- PaBO4 (I41/amd): r2SCAN meta-GGA crystallographic density Dx 7.73 g/cc, energy of cohesion 7.28 eV atom⁻¹
- AuTm2Si3 (Imm2): r2SCAN meta-GGA crystallographic density Dx 8.97 g/cc, formation energy ΔEcp relative to the most competing phases 13 meV atom⁻¹, electronic density of states at the Fermi level N(EF) 0.27 per eV per atom
- Cu4BaAs2 (R-3m): r²SCAN+rVV10 crystallographic density Dx 7.30 g/cc, formation energy ΔEcp relative to the most competing phases 47 meV atom⁻¹, energy of cohesion 3.96 eV atom⁻¹, electronic density of states at the Fermi level N(EF) 0.24 per eV per atom
- BiGd2 (P63/mmc): DFT (PBE) crystallographic density Dx 9.68 g/cc, formation energy ΔEcp relative to the most competing phases 99 meV atom⁻¹, energy of cohesion 3.87 eV atom⁻¹, electronic density of states at the Fermi level N(EF) 1.50 per eV per atom
- Lu2SnBr8 (C2/m): optB86b-vdW crystallographic density Dx 5.02 g/cc, formation energy ΔEcp relative to the most competing phases 44 meV atom⁻¹
- Pt2RbTe2 (I4/mmm), NM calculation: r2SCAN meta-GGA crystallographic density Dx 8.71 g/cc, energy of cohesion 3.73 eV atom⁻¹, electronic density of states at the Fermi level N(EF) 0.78 per eV per atom
- MgCdSiS4 (I-4): r2SCAN meta-GGA crystallographic density Dx 3.05 g/cc, formation energy ΔEcp relative to the most competing phases 62 meV atom⁻¹, energy of cohesion 3.75 eV atom⁻¹
- Eu2RhPd (Pmma): r2SCAN meta-GGA crystallographic density Dx 8.76 g/cc, formation energy ΔEcp relative to the most competing phases 47 meV atom⁻¹, energy of cohesion 4.01 eV atom⁻¹, electronic density of states at the Fermi level N(EF) 1.34 per eV per atom